compound & symmetry & functional & result \\
\hline
C7H7N5O3 & #2 & r2SCAN+rVV10 & energy above hull 154 meV/atom; cohesive energy 5.02 eV/atom; density 1.92 g/cm³ \\
Sr2MgRh & #160 & r2SCAN+rVV10 & mean Bader basin volume (Sr) 35.1 Å³; mean Bader basin volume (Mg) 13.6 Å³; mean Bader basin volume (Rh) 54.0 Å³ \\
Tl3PaPu2S6 & #12 & r2SCAN+rVV10 & states at the Fermi level per eV per atom of its element (S 3p) 0.020 \\
TiNbP & Pnma & r2SCAN meta-GGA & volume 15.0 Å³/atom \\
Cs3AlGe2O7 & #15 & r2SCAN meta-GGA & gap slope with pressure 105 meV/GPa; calculated gap slope with log volume -3.42 eV; calculated least direct gap slope with log volume -3.54 eV; hydrostatic bulk modulus 32.6 GPa \\
Sc3NiRh2Ga3 & #189 & r2SCAN meta-GGA & volume 16.2 Å³/atom \\
Ir2InB2 & #139 & r2SCAN meta-GGA & plasma frequency 3.19 eV; rms Fermi velocity 3.75 ×10⁵ m/s; resistivity times mean free path 20.5 ×10⁻¹⁶ Ω m²; lowest plasma frequency 2.94 eV; highest plasma frequency 3.30 eV; resistivity times mean free path along best axis 18.4 ×10⁻¹⁶ Ω m² \\
KMgBi & #129 & r2SCAN+rVV10 & gap slope with pressure 136 meV/GPa; calculated gap slope with log volume -3.21 eV; calculated least direct gap slope with log volume -3.33 eV; hydrostatic bulk modulus 23.6 GPa \\
KLiSb2Cl8 & P-1 & r2SCAN+rVV10 & band centre from the valence band top (filled shells, Cl 3p) -1.97 eV \\
Ag4ZnGa4 & #139 & r2SCAN meta-GGA & states at the Fermi level per eV per atom of its element (Ag 4d) 0.054; states at the Fermi level per eV per atom of its element (Zn 3d) 0.006; states at the Fermi level per eV per atom of its element (Ga 4s) 0.11; states at the Fermi level per eV per atom of its element (Ga 4p) 0.28 \\
Ru2Rh & C2/m & r2SCAN meta-GGA & permittivity at 633 nm (ε1) -6.9; permittivity at 633 nm (ε2) 52 \\
AgVP2S6 & #13 & r2SCAN+rVV10 shifted to the HSE06 gap & refractive index at 589 nm (perpendicular to the bc plane) 2.38; refractive index at 589 nm (along b) 2.84; refractive index at 589 nm (along c) 2.81 \\
Li3PuO4 & I4/mmm & r2SCAN+U & sizes of spin moments (with spin-orbit coupling, Pu) 2.51 μB \\
La2Cl5 & #11 & r2SCAN+rVV10 & gap slope with pressure -4.3 meV/GPa; calculated gap slope with log volume 0.14 eV; calculated least direct gap slope with log volume -0.12 eV; log moment slope with log volume 0.06; hydrostatic bulk modulus 33.3 GPa \\
BaCaAg2Zn2 & #164 & r2SCAN meta-GGA & states at the Fermi level per eV per atom of its element (Ba 5d) 0.98; states at the Fermi level per eV per atom of its element (Ca 3d) 0.56; states at the Fermi level per eV per atom of its element (Ag 4d) 0.029; states at the Fermi level per eV per atom of its element (Zn 3d) 0.004 \\
Sc2Ir3Al & #65 & r2SCAN meta-GGA & volume 15.5 Å³/atom \\
Mn2Ga5 & P4/mbm & r2SCAN meta-GGA & permittivity at 633 nm (ε1) -5.6; permittivity at 633 nm (ε2) 26 \\
Cu2SnSiTe4 & Fmm2 & r2SCAN+rVV10 & states at Fermi level with spin-orbit coupling 0.01 per eV per atom \\
Na2TlPSe4 & P-421c & r2SCAN+rVV10 & field gradient Vzz (Na) -0.87 ×10²¹ V/m²; field gradient's asymmetry (Na) 0.15; quadrupole coupling size (Na) 2.18 MHz; highest NQR line (Na) 1.10 MHz; field gradient Vzz (Tl) -6.05 ×10²¹ V/m²; field gradient's asymmetry (Tl) 0.00 \\
CdI & P-3m1 & r2SCAN+rVV10 & electron mass (in the ab plane) 0.25 m_e; electron mass (along c) 0.20 m_e \\
Mg8Sn2Si & #12 & r2SCAN meta-GGA & elastic constant (C44) 23.6 GPa; elastic constant (C55) 15.8 GPa; elastic constant (C66) 22.5 GPa; elastic constant (C15) -11.4 GPa; elastic constant (C25) 0.8 GPa; elastic constant (C35) 0.0 GPa \\
copper(I) fluoride & #141 & r2SCAN + SOC & valence spin splitting 0.00 meV; valence spin splitting coefficient α 0.00 eV Å; conduction spin splitting 0.00 meV; conduction spin splitting coefficient α 0.00 eV Å \\
Ca4CuZn & #123 & r2SCAN meta-GGA & resistivity times mean free path along worst axis 15.9 ×10⁻¹⁶ Ω m²; spin polarisation of current -4 % \\
CaMg30ZnO32 & #123 & r2SCAN meta-GGA & electrons per atom (filled shells, Zn 3d) 9.9; band centre from the valence band top (filled shells, Zn 3d) -4.29 eV; electrons per atom (filled shells, O 2p) 5.5; band centre from the valence band top (filled shells, O 2p) -2.28 eV \\
NiPdGaAl & #99 & r2SCAN meta-GGA & quadrupole coupling size (Pd) 13.9 MHz; highest NQR line (Pd) 4.17 MHz; field gradient Vzz (Ga) -1.05 ×10²¹ V/m²; field gradient's asymmetry (Ga) 0.00; quadrupole coupling size (Ga) 4.36 MHz; highest NQR line (Ga) 2.18 MHz \\
SrYCoO4 & #39 & r2SCAN + SOC & r2SCAN gap with the coupling 0.62 eV \\
Cs2CdZn2S4 & #12 & r2SCAN+rVV10 shifted to the HSE06 gap & refractive index at 589 nm (at 28° from c) 2.24; refractive index at 589 nm (at 10° from a) 2.30; refractive index at 589 nm (along b) 2.31 \\
La2CuIrO6 & P21/c & HSE06 hybrid DFT & calculated least direct gap 0.95 eV \\
TlSrLaCuO5 & #99 & r2SCAN meta-GGA & magnetic moment 0.00 μB/atom \\
Sr10CuRu4O20 & I4/m & r2SCAN meta-GGA & magnetic moment 0.03 μB/atom \\
Sr2Zn(SeO3)3 & #2 & r2SCAN meta-GGA & electron effective mass 4.30 m_e \\
KPaPuS4 & #74 & r2SCAN+rVV10 & sizes of spin moments (with spin-orbit coupling, Pa) 0.85 μB; sizes of spin moments (with spin-orbit coupling, Pu) 4.58 μB; net spin moment (with spin-orbit coupling) 5.78 μB per formula unit \\